Calculated properties

formula; space group; functional; result
tetragonal Ba5Bi2OTe; P4/mmm; MACE-MPA-0 (machine-learned potential); "elastic constant C44 12.33 GPa; Poisson's ratio (Hill average) 0.266; longitudinal speed of sound in a polycrystal 3.016 km/s; transverse speed of sound in a polycrystal 1.704 km/s; elastic Debye temperature 164.4 K"
orthorhombic CdHf2Mg2O8Zn; Imm2; DFT (r2SCAN); mean electron effective mass 0.36 electron masses